Calculated properties

am-Ga$_2$O$_3$, Ga atom (bonded to 5 O; 3.26 Å from the defect) at interstitial H (charge +1; as a hydroxyl; nearest metals Ga at 2.5 Å, Ga at 2.5 Å, Ga at 2.6 Å, Ga at 2.8 Å and Ga at 2.8 Å) by r²SCAN (remark: such values missed their lab check; a learned potential made the glass) → quadrupole coupling C_Q of ⁷¹Ga 18.1 MHz, field-gradient asymmetry η 0.46
a-Ga-Zn-O (cation ratio Ga:Zn = 1:5), Ga atom (with a share of the trapped electrons; neighbours O at 1.91, 1.93 and 1.94 Å; nearest metal Zn at 2.54 Å; 1.44 Å from the defect) at an O vacancy with one H 2.1 Å away (charge -1; as H on metal; the missing O was bonded to 1 Ga and 2 Zn; the metals nearest to the vacant site are Ga at 1.4 Å, Zn at 1.7 Å, Zn at 1.7 Å, Zn at 2.9 Å and Ga at 3.2 Å) by HSE06 on r²SCAN geometries (remark: such values missed their lab check; a learned potential made the glass; metals trap two of the electrons, and in HSE06 such forms are almost never as stable as charge +1) → quadrupole coupling C_Q of ⁷¹Ga -22.1 MHz, field-gradient asymmetry η 0.33
a-In-Ga-O (cation ratio In:Ga = 1:5), Ga atom (bonded to 5 O; 3.53 Å from the defect) at interstitial H (charge -1; as H on metal; nearest metals Ga at 1.5 Å, Ga at 2.2 Å, Ga at 2.6 Å, Ga at 3.2 Å and Ga at 3.3 Å) by r²SCAN (remark: such values missed their lab check; a learned potential made the glass; usually not the lowest form at this charge) → quadrupole coupling C_Q of ⁷¹Ga -11.9 MHz, field-gradient asymmetry η 0.83
amorphous Ga-Zn oxide (Ga:Zn = 1:1), Ga atom (bonded to 5 O; 3.97 Å from the defect) at an O vacancy holding two H (charge +2; as one H on metal and a hydroxyl; the missing O was bonded to 2 Ga and 1 Zn; nearest metals Ga at 1.5 Å, Zn at 2.4 Å, Ga at 2.5 Å, Zn at 3.1 Å and Zn at 3.3 Å) by LAK on r²SCAN geometries (remark: such values missed their lab check; a learned potential made the glass) → quadrupole coupling C_Q of ⁷¹Ga 22.2 MHz
a-In-Ga-O (cation ratio In:Ga = 1:1), Ga atom (bonded to 4 O; 3.78 Å from the defect) at interstitial H (charge -1; as H on metal; nearest metals In at 1.7 Å, Ga at 2.7 Å, In at 2.8 Å, Ga at 2.8 Å and Ga at 3.4 Å) by LAK on r²SCAN geometries (remark: such values missed their lab check; a learned potential made the glass; usually not the lowest form at this charge) → quadrupole coupling C_Q of ⁷¹Ga 17.6 MHz
amorphous indium gallium zinc oxide with an atomic ratio of In:Ga:Zn = 1:3:6, Ga atom (with a share of the trapped electrons; neighbours O at 1.86, 1.90 and 1.98 Å; nearest metal Ga at 2.43 Å; 1.47 Å from the defect) at an O vacancy (charge 0; the missing O was bonded to 2 Ga and 1 Zn; nearest metals Ga at 1.5 Å, Ga at 1.6 Å, Zn at 2.4 Å, Ga at 3.3 Å and Zn at 3.5 Å) by HSE06 on r²SCAN geometries (remark: such values missed their lab check; a learned potential made the glass) → quadrupole coupling C_Q of ⁷¹Ga -22.5 MHz, field-gradient asymmetry η 0.74
a-Ga-Zn-O (cation ratio Ga:Zn = 1:2), Ga atom (bonded to 4 O; 3.43 Å from the defect) at interstitial H (charge -1; as H on metal; nearest metals Zn at 1.6 Å, Ga at 2.9 Å, Zn at 3.0 Å, Zn at 3.2 Å and Ga at 3.4 Å) by HSE06 on r²SCAN geometries (remark: such values missed their lab check; a learned potential made the glass; usually not the lowest form at this charge) → quadrupole coupling C_Q of ⁷¹Ga 13.4 MHz
amorphous In-Ga-Zn oxide (In:Ga:Zn = 1:2:1), Ga atom (bonded to 5 O; 3.82 Å from the defect) at an O vacancy holding one H (charge -1; as H on metal; the missing O was bonded to 1 In and 2 Ga; nearest metals Ga at 1.9 Å, In at 2.0 Å, Ga at 2.5 Å, Zn at 2.7 Å and In at 3.1 Å) by r²SCAN (remark: such values missed their lab check; a learned potential made the glass; metals trap two of the electrons, and in HSE06 such forms are almost never as stable as charge +1; includes a lasting rearrangement of the glass) → quadrupole coupling C_Q of ⁷¹Ga 19.4 MHz, field-gradient asymmetry η 0.10
amorphous indium gallium zinc oxide with an atomic ratio of In:Ga:Zn = 3:1:1, Ga atom (bonded to 5 O; 3.67 Å from the defect) at an O vacancy with one H 3.6 Å away (charge -1; as H on metal; the missing O was bonded to 3 In; the metals nearest to the vacant site are Ga at 1.7 Å, In at 1.7 Å, In at 2.3 Å, In at 3.1 Å and In at 3.1 Å) by HSE06 on r²SCAN geometries (remark: such values missed their lab check; a learned potential made the glass; it may ionize in a larger cell; metals trap two of the electrons, and in HSE06 such forms are almost never as stable as charge +1; the sign means little, as η is near 1) → quadrupole coupling C_Q of ⁷¹Ga 7.0 MHz
amorphous InGaZnO4 (cooled at 270 K/ps), Ga atom (bonded to 4 O; 3.47 Å from the defect) at an O vacancy with one H 3.5 Å away (charge -1; as H on metal; the missing O was bonded to 1 In and 3 Zn; the metals nearest to the vacant site are In at 1.6 Å, In at 1.8 Å, Zn at 2.0 Å, Zn at 3.6 Å and In at 3.9 Å) by r²SCAN (remark: such values missed their lab check; a learned potential made the glass; metals trap two of the electrons, and in HSE06 such forms are almost never as stable as charge +1; includes a lasting rearrangement of the glass) → quadrupole coupling C_Q of ⁷¹Ga -10.8 MHz, field-gradient asymmetry η 0.74
amorphous In-Ga-Zn oxide (In:Ga:Zn = 1:4:1), Ga atom (bonded to 4 O; 2.92 Å from the defect) at an O vacancy (charge +2; the missing O was bonded to 1 In, 1 Ga and 1 Zn; nearest metals Ga at 2.4 Å, Zn at 2.6 Å, In at 2.6 Å, Ga at 2.8 Å and Ga at 2.9 Å) by r²SCAN (remark: such values missed their lab check; a learned potential made the glass) → quadrupole coupling C_Q of ⁷¹Ga -24.8 MHz, field-gradient asymmetry η 0.81
a-In-Ga-O (cation ratio In:Ga = 2:1), Ga atom (bonded to 5 O; 3.35 Å from the defect) at an O vacancy holding two H (charge 0; as two H on metals; the missing O was bonded to 2 In and 2 Ga; nearest metals Ga at 2.0 Å, Ga at 2.0 Å, In at 2.6 Å, In at 2.6 Å and Ga at 3.5 Å) by r²SCAN (remark: such values missed their lab check; a learned potential made the glass) → quadrupole coupling C_Q of ⁷¹Ga -23.3 MHz, field-gradient asymmetry η 0.43
a-Ga-Zn-O (cation ratio Ga:Zn = 2:1), Ga atom (bonded to 4 O at 1.81 to 1.95 Å), quenched sample no. 6, free of defects by r²SCAN (remark: such values missed their lab check; a learned potential made the glass) → quadrupole coupling C_Q of ⁷¹Ga 22.9 MHz, field-gradient asymmetry η 0.45
amorphous indium gallium zinc oxide with an atomic ratio of In:Ga:Zn = 1:1:4, Ga atom (bonded to 4 O; 3.92 Å from the defect) at interstitial H (charge -1; as H on metal; nearest metals Zn at 1.6 Å, Zn at 1.7 Å, Ga at 3.0 Å, Ga at 3.1 Å and Zn at 3.6 Å) by r²SCAN (remark: such values missed their lab check; a learned potential made the glass; usually not the lowest form at this charge) → quadrupole coupling C_Q of ⁷¹Ga 12.5 MHz, field-gradient asymmetry η 0.46
amorphous Ga-Zn oxide (Ga:Zn = 5:1), Ga atom (bonded to 4 O; 2.62 Å from the defect) (the lower in coupling of 2 such) at interstitial H (charge -1; as H on metal; nearest metals Zn at 1.7 Å, Ga at 1.7 Å, Ga at 2.6 Å, Ga at 2.6 Å and Ga at 3.3 Å) by HSE06 on r²SCAN geometries (remark: such values missed their lab check; a learned potential made the glass; usually not the lowest form at this charge) → quadrupole coupling C_Q of ⁷¹Ga -20.4 MHz
a-In-Ga-O (cation ratio In:Ga = 3:1), Ga atom (bonded to 4 O; 3.43 Å from the defect) at an O vacancy (charge +2; the missing O was bonded to 2 In and 1 Ga; nearest metals Ga at 2.0 Å, In at 2.5 Å, In at 3.0 Å, In at 3.2 Å and Ga at 3.4 Å) by LAK on r²SCAN geometries (remark: such values missed their lab check; a learned potential made the glass; includes a lasting rearrangement of the glass) → quadrupole coupling C_Q of ⁷¹Ga 19.8 MHz
amorphous indium gallium zinc oxide with an atomic ratio of In:Ga:Zn = 2:3:1, Ga atom (bonded to 4 O; 3.54 Å from the defect) at an O vacancy with one H 3.0 Å away (charge -1; as H on metal; the missing O was bonded to 2 Ga and 1 Zn; the metals nearest to the vacant site are Zn at 1.8 Å, In at 2.0 Å, In at 2.5 Å, Ga at 3.3 Å and Ga at 3.5 Å) by HSE06 on r²SCAN geometries (remark: such values missed their lab check; a learned potential made the glass; metals trap two of the electrons, and in HSE06 such forms are almost never as stable as charge +1; includes a lasting rearrangement of the glass) → quadrupole coupling C_Q of ⁷¹Ga 12.5 MHz
amorphous indium gallium zinc oxide with an atomic ratio of In:Ga:Zn = 2:1:1, Ga atom (bonded to 4 O at 1.80 to 1.90 Å), quenched sample no. 8, free of defects by r²SCAN (remark: such values missed their lab check; a learned potential made the glass) → quadrupole coupling C_Q of ⁷¹Ga 22.6 MHz, field-gradient asymmetry η 0.59
a-In-Ga-O (cation ratio In:Ga = 1:2), Ga atom (bonded to 5 O; to 4 O without the defect; 3.86 Å from the defect) at an O vacancy holding one H (charge +1; as H on metal; the missing O was bonded to 3 Ga; nearest metals Ga at 1.7 Å, Ga at 1.9 Å, Ga at 2.2 Å, In at 3.2 Å and Ga at 3.7 Å) by LAK on r²SCAN geometries (remark: such values missed their lab check; a learned potential made the glass; includes a lasting rearrangement of the glass; the sign means little, as η is near 1) → quadrupole coupling C_Q of ⁷¹Ga -18.5 MHz